Crystal; Space group; Case; Theory; Remark; Highest zone-center phonon [cm-1]; expt.
cubic K2GeH6; Fm-3m; -; DFT-r2SCAN; without LO-TO splitting; 1705; -
rhombohedral Ir2NiAg2 intermetallic; R-3m; -; PET-OMat-S (machine-learned potential); without LO-TO splitting; 222; -
BaZrSi2O7; C2; -; DFT-PBEsol; without LO-TO splitting; 952; -
tetragonal WRb2OCl5; I4mm; +0.75% [001] uniaxial strain; DFT-r2SCAN; without LO-TO splitting; 969; -
C11b AlCr2; I4/mmm; +2% [100] uniaxial strain; DFT-PBEsol; without LO-TO splitting; 392; -
orthorhombic silver copper oxide AgCuO2; Pmmm; -; PET-OMAD-S (machine-learned potential); without LO-TO splitting; 536; -
orthorhombic Sr2AgHg intermetallic; Amm2; -; rev-vdW-DF2; without LO-TO splitting; 117; -
rhombohedral Al2In3As4Sb; R3m; -; PET-MAD-S 1.6 (machine-learned potential); without LO-TO splitting; 371; -
orthorhombic MoCoRh5Ga intermetallic; Pmmm; -; DFT-r2SCAN; without LO-TO splitting; 252; -
L10 CuAu; P4/mmm; +1% [110] uniaxial strain; EAM (force field); without LO-TO splitting; 197; -
tetragonal Hf2WPd intermetallic; P4/mmm; +1.5% [110] uniaxial strain; PET-OMat-S (machine-learned potential); without LO-TO splitting; 168; -
rock-salt zirconium carbide; Fm-3m; -2% [111] uniaxial strain; CHGNet 0.3.0 (machine-learned potential); without LO-TO splitting; 281; unstrained ZrC (Fm-3m): zone-centre TO phonon = 13 THz (zone-centre optical mode, TO and LO not distinguished)